Calculated properties

- tetragonal ZnIr₃V₂ (P4/mmm), point defect Cu_{Zn}, 1/4 substitution: r²SCAN+D3(BJ) substitution energy 0.79 eV
- 1T-HfTe2 (P-3m1), Pd substituting for Hf, 1 in 9: rVV10 substitution energy 2.13 eV
- 6H-SiC (P6₃mc), point defect Se_{Si} (site 3 of 3), 1/24 substitution: HSE06 substitution energy 6.68 eV
- monoclinic V₂Ca₃O₈ (C2/m), point defect Zr_{V}, 1/8 substitution: HSE06 (remark: doubtful: the cell isn't fully relaxed) substitution energy 1.88 eV
- AlB2-type MgB2 (P6/mmm), Ru substituting for Mg, 1 in 18: vdW-DF3-opt1 (remark: doubtful: it includes the strain energy of another functional's geometry) substitution energy -0.43 eV
- monoclinic Nb₅Ti (C2/m), point defect Hf_{Ti}, 1/4 substitution: HSE06 substitution energy 0.18 eV
- orthorhombic ReMo₂ZrS₈ (Pmm2), point defect Bi_{Mo} (site 2 of 2), 1/4 substitution: r2SCAN (remark: doubtful: it includes the strain energy of another functional's geometry) substitution energy 4.24 eV
- A15 AuTa₃, point defect Nb_{Au}, 1/8 substitution: PET-MAD-S 1.6 (machine-learned potential) substitution energy -0.17 eV
- trigonal TiTa₂Si₃C₆ (P3m1), point defect B_{C} (site 5 of 6), 1/18 substitution: r2SCAN substitution energy 1.41 eV
- tetragonal ordered In₀.₂Ga₀.₈Sb (I-4), point defect Pb_{Ga}, 1/12 substitution: PET-MAD-S 1.6 (machine-learned potential) substitution energy 0.97 eV
- MoSi2-type PdTi₂, point defect Mn_{Pd}, 1/9 substitution: MACE-MPA-0 (machine-learned potential) substitution energy 1.34 eV
- orthorhombic ZrAgYS₄ (Imma), point defect Se_{S} (next to 1 Ag, 2 Y and 1 Zr), 1/16 substitution: AM05 (remark: doubtful: it includes the strain energy of another functional's geometry) substitution energy 0.33 eV
- monoclinic SiO₂ (Cc), point defect Br_{O} (site 2 of 4), 1/24 substitution: r2SCAN substitution energy 6.20 eV
- tetragonal WMnBa₂O₆ (I4/mmm), point defect Ta_{W}, 1/4 substitution: r2SCAN (remark: not the ground state; doubtful: it includes the strain energy of another functional's geometry) substitution energy -2.19 eV
- monoclinic Sn₂Pb₃S₃Te₂ (Cm), point defect P_{S} (next to 5 Pb and 1 Sn), 1/9 substitution: PBEsol (remark: doubtful) substitution energy 1.31 eV
- trigonal Al₅Ag (P3m1), point defect In_{Al} (site 6 of 10), 1/40 substitution: PBEsol substitution energy 0.68 eV
- hexagonal Ti₅Si₃ (P6₃/mcm), point defect Sb_{Si}, 1/18 substitution: TM (remark: doubtful: it includes the strain energy of another functional's geometry) substitution energy 0.93 eV
- orthorhombic TaLaO₄, point defect H_{O} (site 3 of 4), 1/16 substitution: r2SCAN (remark: doubtful: it includes the strain energy of another functional's geometry) substitution energy 5.38 eV
- NbS (P3m1), Na substituting for Nb, 1 in 18: HSE06 (remark: doubtful: the cell isn't fully relaxed) substitution energy -0.08 eV
- CaMnC2O6 (R-3), Bi substituting for Ca, 1 in 4: WC (remark: doubtful: it includes the strain energy of another functional's geometry) substitution energy 7.49 eV
- tetragonal TiCu₄Te₄ (I-42m), point defect Bi_{Te}, 1/16 substitution: LDA (remark: doubtful: it includes the strain energy of another functional's geometry) substitution energy 1.60 eV
- Ti2Pt3Ni3 (Pmmm), Mn substituting for Ti, 1 in 8: PET-OMat-S (machine-learned potential) substitution energy 1.34 eV
- cubic RhFe₄Ta (F-43m), point defect Ru_{Fe}, 1/16 substitution: PBEsol substitution energy 0.54 eV
- Ca4Ag2ZnGa (R-3m), Li substituting for Ag, 1 in 8: r2SCAN substitution energy 0.38 eV
- Th2S3-type Ti₂O₃ (Pnma), point defect Pb_{Ti} (site 2 of 2), 1/16 substitution: r²SCAN+rVV10 substitution energy 8.11 eV
- Sc2SiTe (R-3m), As substituting for Si, 1 in 7: r2SCAN substitution energy -2.09 eV
- chalcopyrite CdGeAs2 (I-42d), Be substituting for Cd, 1 in 8: PBEsol substitution energy 0.15 eV
- tetragonal Al₂RhTa (P4/mmm), point defect Ti_{Ta}, 1/8 substitution: r2SCAN substitution energy -0.42 eV
- MgY3O (R-3m), Cd substituting for Mg, 1 in 7: LDA (remark: doubtful: it includes the strain energy of another functional's geometry) substitution energy -0.79 eV
- triclinic Ga₄In₄As₃Sb₅ (P1), point defect Se_{As} (site 2 of 2), 1/6 substitution: TM (remark: doubtful: it includes the strain energy of another functional's geometry) substitution energy -0.17 eV
- rhombohedral Cd₅MgSe₆ (R3), point defect S_{Se} (site 2 of 4), 1/12 substitution: PET-OMat-S (machine-learned potential) substitution energy -0.04 eV
- orthorhombic ordered Sn₀.₆₂₅Ge₀.₃₇₅O (Pmm2), point defect Pb_{Sn} (site 4 of 5), 1/10 substitution: rev-vdW-DF2 substitution energy 0.40 eV